Computed values

Formula, Space group, System, Method, Remark, Result
reaction in which the F⁻ anion splits the Si–O bond of Si(OH)3–OGa(OH)2(H2O) (a cluster model of gallium silicate) in water, -, "3 extra explicit H2O, [etchant] = 1 M, associative pathway", ωB97M-V/SMD//B3LYP-D4, "this method missed its lab check; a lower path may exist; the metal has fewer neighbors than in many solids, so may react far more easily than its film; the metal may hold too few waters; forms with a further bridge, which can be much lower, were left out", "gas-phase electronic energy component of the Gibbs free energy of activation at 25 °C 67.2 kJ mol⁻¹; solvation part of ΔG_act (continuum model, T = 25 °C) 0.1 kJ mol⁻¹; zero-point correction to the Gibbs free energy barrier at 25 °C -4.3 kJ mol⁻¹; thermal enthalpy part of the Gibbs energy barrier at 25 °C 1.1 kJ mol⁻¹"
CH3CH(CH3)OH adsorbed on Ir(111) precovered with 1.9 (Cp) per nm², -, 1.61 nm² cell, r²SCAN+rVV10//rev-vdW-DF2, the same calculation in rev-vdW-DF2 missed its lab check on clean surfaces; the layer has a lower arrangement that the search missed, adsorption energy (negative values indicate binding) -0.87 eV
(111) surface of germanium with every outermost atom terminated by a single hydrogen atom, -, "etch step (*Ge)GeCl3 + HCl(g) → *GeH + GeCl4(g) (HCl breaking the last Ge-Ge back bond), in-plane cell area of 1.25 nm²", r²SCAN+rVV10, "its k-points omit Γ, so the gap may be too wide", "vacuum-aligned lowest unoccupied level of the product slab, free of gaseous products -3.20 eV"
baddeleyite (zirconium dioxide), -, "substitutional chlorine impurity at the oxygen site adjacent to interstitial hydrogen, q = -1, S = 1/2, 3-fold coordinated O site with a mean Zr–O distance of 2.09 Å, approximate C1 symmetry", DFT-HSE06, -, total net spin on chlorine atoms 0.02 electrons; total net spin on hydrogen atoms 0.01 electrons; total net spin on oxygen atoms 0.26 electrons; total net spin on zirconium atoms 0.71 electrons
reaction Ru(Me-amd)(CO)* → Ru(Me-amd)* + CO* on Al/Ru-terminated RuAl(110), -, "Me-amd: N,N'-dimethylacetamidinate", RPBE//rev-vdW-DF2, -, Ea from the adsorbed reactant 0.55 eV
alpha-quartz SiO2, P3221, "Ga on Si's site next to Ge on Si's site, charge 0, spin 1/2, about C1 symmetry, nucleus: O with 1 Ge at 1.81 Å and 1 Ga at 2.01 Å, with the most spin", PBEsol on HSE06 geometries, "HSE06, which gave the structure, may spread the hole too far", ¹⁷O isotropic hyperfine coupling constant -18.1 MHz; anisotropic part b of the ¹⁷O hyperfine interaction (A∥ = a_iso + 2b) -85.4 MHz; ¹⁷O quadrupole coupling constant -6.45 MHz; net unpaired spin inside the atomic Voronoi polyhedron 0.587 electrons
α-Al2O3, R-3c, "Cl on O's site next to interstitial O, charge 0, spin 1/2, about C1 symmetry, nucleus: Cl with 4 Al at 2.16 to 2.31 Å, part of the defect, 3.12 Å from the atom with the most spin", DFT-HSE06, this charge is never the stable one; the isotropic part lacks core polarization; in a test radical the isotropic part was over 25% off the all-electron value, ³⁵Cl principal hyperfine coupling constant of smallest magnitude -2.55 MHz; chlorine-35 hyperfine interaction principal value of second-largest magnitude -2.91 MHz; ³⁵Cl A-tensor eigenvalue with the largest absolute value -3.07 MHz
aluminum nitride (AlN), -, "substitutional titanium impurity at the aluminum site adjacent to interstitial hydrogen, M_tot = 0 μ_B at q = 0, M_tot = 1 μ_B at q = -1", DFT-HSE06, "such barriers missed their lab check, and real ones can be far lower", "Eb,n (classical, CC diagram, q = 0 before capture) 0.16 eV; Marcus activation energy for electron capture by the defect in charge state 0 0.15 eV"
*CHCHCHCHCC + *O → *CCHCHCHCC + *OH on Rh(100), -, -, r²SCAN+rVV10//rev-vdW-DF2, not checked against measurements, "reaction energy relative to isolated adsorbed species, without coadsorbate interactions -0.07 eV"
ferroelectric o-phase (Pca21) HfO2 (001) layer between two grounded Ti-terminated TiN (111) contacts, -, "monodomain film of 10 cation layers, rocksalt TiN electrodes strained to the film lattice, sharp interfaces, P relative to cubic fluorite", LDA on r²SCAN+rVV10 geometries, the same calculation in HSE06 missed its lab check, electron barrier height for polarization directed away from the interface 0.93 eV; electron barrier Φe at the interface with positive bound polarization charge 1.02 eV; hole barrier Φh at the interface with negative bound polarization charge 3.37 eV; hole injection barrier at the electrode to which the polarization points 3.28 eV
reactant complex of the gas-phase ligand exchange Sn(N(CH3)2)4 + AlCl3 → Sn(N(CH3)2)3Cl + Al(N(CH3)2)Cl2, -, spin singlet, ωB97X-D3(BJ), -, length of the Sn–N bond that is cleaved in the reaction 2.14 Å; MBO of the Sn–N bond that breaks in the reaction 0.60; length of the Al–Cl bond that is cleaved in the reaction 2.13 Å; MBO of the Al–Cl bond that breaks in the reaction 1.03; Sn-Cl internuclear distance for the bond formed in going from reactants to products 3.41 Å; Mayer bond order of the new Sn–Cl bond made by the reaction 0.12
B diffusion along the coincidence interface of Rh(111) with Al-terminated α-Al2O3(0001), -, "matched at 3:1 surface cells, rotated by 30°, Al2O3 strained by -2.2% and -2.2%", RPBE, the same calculation in r2SCAN missed its lab check; an idealized interface; the cell's two interfaces act on each other across the thin layer, Em of interstitial B along [-101] 1.27 eV; Em of interstitial B along [1-21] 1.27 eV
"reaction of gaseous Ni(CH2CHCH2)2 with 2 Si2H6(g) to give solid NiSi2, 2 SiH3CH2CHCH2(g) and 3 H2(g)", -, -, CCSD(T) with measured sublimation enthalpies and rev-vdW-DF2's formation energy of the solid, -, ΔH_298K for the reaction -3.01 eV
"anatase TiO2:Zn,H (1 Zn replacing Ti, 2 interstitial H, 16-formula-unit cell)", -, "relaxed to zero stress, lowest-energy configuration sampled, SG P1, axes as in ideal anatase, a ≤ b", r²SCAN+rVV10, not checked against measurements, unit cell parameter a 3.773 Å; b 3.778 Å; lattice parameter c 9.599 Å; cell volume divided by the number of formula units 34.21 Å^3; maximum angular distortion of the unit cell from 90° 0.2 °
Co, P63/mmc, "free-standing 1.19 nm diameter [10-10] nanowire, 46 atoms per repeat", RPBE on rescaled PBEsol geometries, not checked against measurements, excess energy with respect to bulk at 0 K 0.515 eV per atom; effective surface energy γ_eff at 0 K (excess energy per nominal area) 2.27 J/m^2
SiH2Cl2* dissociating to SiHCl2* + H* on Co/Si-terminated CoSi(100) at 0.6 iPr-dad/nm², -, "1.56 nm² cell, iPr-dad: 1,4-diisopropyl-1,4-diazabutadiene", RPBE//rev-vdW-DF2, the clean surface's value is doubtful; the clean surface's cell may differ in width, "transition-state energy relative to that on the clean surface, both referenced to the gas phase -0.07 eV"
Si3Ge (space group P-4m2) in which Ti replaces 2.08% of the Si atoms (7.5×10²⁰ cm⁻³), -, "ordered alloy, periodic array of neutral dopants, site beside 2 Si and 2 Ge, at the undoped r2SCAN lattice, no spin-orbit coupling", LAK on r²SCAN geometries, not checked against measurements, host-band free-carrier count per dopant 0.00
HfZrO4, Pc, "Sc on Hf's site next to Ta on Hf's site, polar orthorhombic phase, Hf and Zr in alternate (001) planes, charge -1, spin 1/2, about C1 symmetry, nucleus: O with 1 Ta at 2.13 Å, 2 Zr at 2.15 to 2.24 Å and 1 Hf at 2.25 Å, 2.13 Å from the atom with the most spin", DFT-HSE06, -, ¹⁷O isotropic hyperfine coupling constant 1.33 MHz; anisotropic part b of the ¹⁷O hyperfine interaction (A∥ = a_iso + 2b) -3.53 MHz; ¹⁷O quadrupole coupling constant 0.88 MHz; η 0.76; net unpaired spin inside the atomic Voronoi polyhedron 0.040 electrons; integrated p spin density inside the atomic PAW sphere 0.006 electrons
single Ir adatom at a square-microfacet (A-type) step on the Ag(111) surface, -, -, r²SCAN+rVV10, "the adatom is metastable, as it's lower once it enters or rearranges the surface", distance to the nearest Ag atom at the step's foot 2.62 Å; net Bader charge at the bottom of the step -0.39 e; magnitude of the Hirshfeld spin moment at the step's foot 0.47 μB
gas-phase dissociative ionization e⁻ + PdCl2(cod) → PdCl2 + cod⁺ + 2 e⁻, -, "cod: 1,5-cyclooctadiene", B2GP-PLYP-D3(BJ)//ωB97X-D3(BJ), not checked against measurements, thermochemical threshold at 0 K 11.70 eV
Si3H8 on the Ni/Si-terminated (111) surface of NiSi at an initial PF3 coverage of 2.6 nm⁻², -, A = 1.16 nm², optB88-vdW//rev-vdW-DF2, the same calculation in rev-vdW-DF2 missed its lab check on clean surfaces; an adsorbed state may be short-lived, adsorption energy (negative values indicate binding) -0.65 eV; adsorption energy relative to that on the clean surface (positive = destabilized) 0.02 eV
bulk ScF3, Pm-3m, etch reaction ScF3(s) + CH3SH(g) → ScF2(SCH3)(g) + HF(g), HSE06-D3(BJ)//r²SCAN+rVV10, only r2SCAN+rVV10 has a lab check's verdict, overall ΔE per removed atom 4.55 eV
a-In–Ga–Zn–O with cation ratio In:Ga:Zn = 1:3:2, -, "O atom (bonded to 1 In, 2 Ga and 1 Zn; 2.93 Å from the defect) at an O vacancy with one H 3.6 Å away (charge -1; as H on metal; the missing O was bonded to 1 Ga and 3 Zn; the metals nearest to the vacant site are Zn at 1.2 Å, Ga at 1.6 Å, Zn at 2.4 Å, Ga at 3.0 Å and Ga at 3.5 Å)", DFT-r2SCAN, "not checked against measurements; a learned potential made the glass; metals trap two of the electrons, and in HSE06 such forms are almost never as stable as charge +1; without the cell's charged background, about 0.2 eV higher per unit of positive charge; with the core hole its sign may differ", "O 1s XPS binding energy shift (initial-state approximation) referenced to the mean of all O sites in the defect-free film 0.15 eV; initial-state contribution to the O 1s binding energy shift, referenced to the same atom with no defect present 0.47 eV"
"rupture of the In-N linkage in the In(NH2)2(NH3)-NHIn(NH2)2(NH3) cluster (a model of InN) by H2O2 with its O-O bond intact, in water", -, "3 additional explicit H₂O, etchant at 1 mol L⁻¹, path starting with binding of the new group at the metal center", r²SCAN-D4/SMD//B3LYP-D4, "this method missed its lab check; the metal has fewer neighbors than in many solids, so may react far more easily than its film; the metal may hold too few waters; ωB97M-V's barriers on metals are below measured ones; forms with a further bridge, which can be much lower, were left out", Gibbs free energy barrier at 25 °C (largest rise from the reactants or any preceding minimum) 45.8 kJ mol⁻¹; lg(k/s⁻¹) per bond from Eyring theory at 25 °C and c(etchant) = 1 mol/L 4.8
niobium trialuminide (NbAl3), No. 139, "vacancy-assisted nickel migration, on the Al sublattice, in a pair with one Al vacancy", PBEsol on r²SCAN geometries, the same calculation in r2SCAN missed its lab check, activation energy for diffusion with a frozen-in vacancy concentration 2.02 eV
oxygen vacancy in amorphous In–Ga–Zn–O (In:Ga:Zn = 5:1:3), -, -, DFT-HSE06, "a learned potential made the glass; probably too shallow; leaves out levels buried in the valence band; some of its traps are shallow in r2SCAN, and may ionise in a larger cell", "standard deviation among sites of the filled Kohn-Sham defect level, charge state 0 0.31 eV"
diffusion of the pair of substitutional Si and a vacancy on Ti sites along the Σ13 (510)[001] symmetric tilt grain boundary in rock-salt TiN, -, -, RPBE, not checked against measurements, migration energy barrier in the [1-50] direction 3.67 eV
3C-SiC, F-43m, "Co on Si's site, net spin 1 μB at charge 0 and 2 μB at charge -1, in a metastable form at charge -1", DD-r²SCAN, such values missed their lab check, 0 K emission peak width (FWHM) for capture of a CBM electron by the 0 charge state 0.39 eV; photoluminescence linewidth at 0 K for recombination of a valence-band hole with the defect in charge state -1 0.34 eV
amorphous In-Ga-Zn oxide (In:Ga:Zn = 2:1:3), -, "In atom (neighbours O at 2.07, 2.14, 2.17 and 2.23 Å; H at 1.97 Å; nearest metal Zn at 3.22 Å; 1.97 Å from the defect) at an O vacancy holding one H (charge +1; as H on metal; the missing O was bonded to 2 In and 1 Ga; nearest metals In at 2.1 Å, In at 2.3 Å, Ga at 2.7 Å, Zn at 3.0 Å and Ga at 3.2 Å)", HSE06 on r²SCAN geometries, "such values missed their lab check, which had only other elements; a learned potential made the glass; includes a lasting rearrangement of the glass", nuclear quadrupole interaction constant C_Q(¹¹⁵In) 236 MHz; quadrupole asymmetry parameter η 0.18
non-crystalline In-Zn oxide of metal composition In:Zn = 1:3, -, "O atom (bonded to 3 In and 1 Zn; 3.08 Å from the defect) at an O vacancy holding two H (charge 0; as two H on metals; the missing O was bonded to 3 In and 1 Zn; nearest metals In at 1.7 Å, Zn at 2.3 Å, In at 2.4 Å, In at 2.7 Å and In at 3.6 Å)", HSE06 on r²SCAN geometries, such values missed their lab check; a learned potential made the glass, ¹⁷O quadrupolar coupling constant C_Q -1.95 MHz
Sc in place of Al paired with a vacancy of N at the 180° domain wall on (21-30) in wurtzite AlN, -, "an IDB* with a kink every 2½ cells, whose step moves those kinks, charge +1, defect at (0.333, 0.667, 0) and (-0.333, 0.333, 0) of the non-polar parent's cell, one defect per 123 Å² of wall", HSE06 on r²SCAN+rVV10 geometries, "not checked against measurements; uncorrected for its images' field, which can attract the wall", domain-wall binding energy of the defect (positive = bound) 0.375 eV; magnitude of the energy change of the defect from one domain to the other 0.000 eV
the reaction Al(CH3)2F* → Al(CH3)2* + F* on Al-terminated Ni2Al3(10-11), -, -, r²SCAN+rVV10//rev-vdW-DF2, this method puts whole depositions too far uphill, "reaction energy relative to isolated adsorbed species, without coadsorbate interactions 0.04 eV"